With PBEsol, we obtain for NiV₃Si₄ [R3] a ΔH_f of -0.5 eV per atom. Calculations on Sn₃PtP₂ [P1] with PBEsol yield a ΔH_f of -0.3 eV per atom.